First-principles data

With r2SCAN+rVV10, we obtain for lone Mo adatom on a suspended h-BN sheet, one layer thick, with one SW defect (where it lands from above) (remark: this method missed its lab check; the atom heals the defect) an out-of-plane position relative to the sheet center plane of 3.03 Å.

With r2SCAN+rVV10, we obtain for one Pt atom on free-standing monolayer 1H-MoS2 with two neighbouring S vacancies in the upper face (at the transition state for passing through) an out-of-plane position relative to the sheet center plane of 0.13 Å, a QTAIM charge of Pt of -0.36 e, a Hirshfeld-partitioned spin magnetization on Pt of 0.01 Bohr magnetons, a net spin moment of 0 Bohr magnetons, a distance of closest approach between Pt and S atoms of 2.25 Å and a distance of closest approach between Pt and Mo atoms of 2.44 Å.

With r2SCAN+rVV10, we obtain for Hf adatom on a free-standing 1H-WS2 monolayer containing a single top-layer S vacancy (where it lands from below) (remark: this method missed its lab check) an out-of-plane position relative to the sheet center plane of -2.24 Å.

With r2SCAN+rVV10, we obtain for one Ag atom on free-standing monolayer 1H-MoSe2 with a vacancy of one Mo and three of its Se neighbours (cut from the upper face) (where it lands from below) (remark: this method missed its lab check) an out-of-plane position relative to the sheet center plane of -2.02 Å.

Calculations on Ta adatom on a free-standing 1H-NbS2 monolayer containing a single top-layer S vacancy (at the transition state for passing through) with rev-vdW-DF2 yield an out-of-plane position relative to the sheet center plane of 1.03 Å, a QTAIM charge of Ta of 1.42 e, a Hirshfeld-partitioned spin magnetization on Ta of 0.00 Bohr magnetons, a net spin moment of 0 Bohr magnetons, a distance of closest approach between Ta and S atoms of 2.38 Å and a distance of closest approach between Ta and Nb atoms of 2.72 Å.

With r2SCAN+rVV10, we obtain for one W atom on free-standing monolayer 1H-MoS2 with two neighbouring S vacancies in the upper face (where it lands from below) (remark: this method missed its lab check) an out-of-plane position relative to the sheet center plane of -2.16 Å.

Calculations on one Li atom on a suspended 1H-MoS2 monolayer having a single upper-face S vacancy, with 2% biaxial tensile strain (where it lands from above) with r2SCAN+rVV10 (remark: this method missed its lab check) yield an out-of-plane position relative to the sheet center plane of 2.40 Å.

Calculations on one Mo atom on free-standing monolayer 1H-MoS2 with one S vacancy in the upper face (where it lands from below) with r2SCAN+rVV10 (remark: this method missed its lab check) yield an out-of-plane position relative to the sheet center plane of -2.97 Å.

With r2SCAN+rVV10, we obtain for one Li atom on suspended single-layer 1H-MoSe2 with a vacancy cluster of one Mo plus three nearest-neighbour Se atoms, cut from the top face (where it lands from below) (remark: this method missed its lab check) an out-of-plane position relative to the sheet center plane of -1.98 Å.

Calculations on one Pb atom on free-standing monolayer 1H-TaS2 with one S vacancy in the upper face (where it lands from above) with rev-vdW-DF2 (remark: the same calculation in r2SCAN+rVV10 missed its lab check) yield an out-of-plane position relative to the sheet center plane of 2.64 Å.

With r2SCAN+rVV10, we obtain for Ag adatom on a free-standing 1H-WS2 monolayer containing a single top-layer S vacancy (where it lands from above) (remark: this method missed its lab check) an out-of-plane position relative to the sheet center plane of 2.12 Å.

With r2SCAN+rVV10, we obtain for Co adatom on free-standing 1L 1H-WS2 with one top-face S atom exchanged for O (where it lands from below) (remark: this method missed its lab check) an out-of-plane position relative to the sheet center plane of -2.53 Å.

With r2SCAN+rVV10, we obtain for h-BN monolayer, free-standing, with a 21.8° tilt grain boundary of 5- and 7-membered rings with like-atom B-B bonds, and one Ti atom (where it lands from above) (remark: this method missed its lab check) an out-of-plane position relative to the sheet center plane of 1.98 Å.

Calculations on Ga single atom + V_S(top) in free-standing 1T-ZrS2 monolayer (where it lands from above) with r2SCAN+rVV10 (remark: this method missed its lab check) yield an out-of-plane position relative to the sheet center plane of 2.54 Å.

Calculations on Sn adatom on free-standing 1L 1H-WSe2 with one top-face Se atom exchanged for O (where it lands from below) with r2SCAN+rVV10 (remark: this method missed its lab check) yield an out-of-plane position relative to the sheet center plane of -4.40 Å.

Calculations on Pd adatom on a free-standing 1H-MoTe2 monolayer containing a single top-layer Te vacancy (where it lands from below) with r2SCAN+rVV10 (remark: this method missed its lab check) yield an out-of-plane position relative to the sheet center plane of -3.04 Å.

Calculations on Al adatom on free-standing 1L 1H-MoTe2 with one top-face Te atom exchanged for O (where it lands from above) with r2SCAN+rVV10 (remark: this method missed its lab check) yield an out-of-plane position relative to the sheet center plane of 2.85 Å.

Calculations on one Ag atom on free-standing monolayer 1H-WSe2 with O in place of one Se of the upper face (where it lands from above) with r2SCAN+rVV10 (remark: this method missed its lab check) yield an out-of-plane position relative to the sheet center plane of 3.39 Å.

With r2SCAN+rVV10, we obtain for single Pt atom on freestanding InSe monolayer with one Se vacancy in the top Se layer (at the transition state for passing through) an out-of-plane position relative to the sheet center plane of -1.36 Å, a QTAIM charge of Pt of -0.51 e, a Hirshfeld-partitioned spin magnetization on Pt of 0.00 Bohr magnetons, a net spin moment of 0 Bohr magnetons, a distance of closest approach between Pt and Se atoms of 2.55 Å and a distance of closest approach between Pt and In atoms of 2.58 Å.

Calculations on one Au atom on free-standing monolayer 1H-MoSe2 with a vacancy of one Mo and three of its Se neighbours (cut from the upper face) (where it lands from above) with r2SCAN+rVV10 (remark: this method missed its lab check) yield an out-of-plane position relative to the sheet center plane of 1.40 Å.

With rev-vdW-DF2, we obtain for W adatom on a free-standing 1H-NbS2 monolayer containing a single top-layer S vacancy (at its deepest site) (remark: a lower state that displaces an atom of the sheet isn't counted) an out-of-plane position relative to the sheet center plane of 1.26 Å, a QTAIM charge of W of 0.67 e, a Hirshfeld-partitioned spin magnetization on W of 0.17 Bohr magnetons, a net spin moment of 0.35 Bohr magnetons, a distance of closest approach between W and S atoms of 2.38 Å and a distance of closest approach between W and Nb atoms of 2.56 Å.

Calculations on Hf adatom on a free-standing 1H-TaS2 monolayer containing a single top-layer S vacancy (where it lands from below) with rev-vdW-DF2 (remark: the same calculation in r2SCAN+rVV10 missed its lab check) yield an out-of-plane position relative to the sheet center plane of -2.47 Å.

With r2SCAN+rVV10, we obtain for Ru single atom + V_S(top) in free-standing 1T-PtS2 monolayer (at the transition state for passing through) an out-of-plane position relative to the sheet center plane of 0.42 Å, a QTAIM charge of Ru of 0.57 e, a Hirshfeld-partitioned spin magnetization on Ru of 0.00 Bohr magnetons, a net spin moment of 0 Bohr magnetons, a distance of closest approach between Ru and S atoms of 2.26 Å and a distance of closest approach between Ru and Pt atoms of 2.61 Å.

With r2SCAN+rVV10, we obtain for Co single atom + V_Se(top) in free-standing 1T-PtSe2 monolayer (where it lands from below) (remark: this method missed its lab check) an out-of-plane position relative to the sheet center plane of -1.20 Å.